First-principles data

[Ga(C2H4NO2)3] species in an aqueous medium, octahedral, singlet, ligand bound by 3 amine N and 3 carboxyl O; ligand, in any protonation state: glycinate by ωB97M-V/SMD//B3LYP-D4 with no outer waters => lowest Wiberg bond index (WBI) among the Ga–carboxyl O bonds 0.42, largest Wiberg bond index between Ga and a carboxyl O of the ligand 0.43, min. WBO(Ga–N_amine) 0.40, highest Wiberg index of the Ga–N(amine) bonds to the ligand 0.41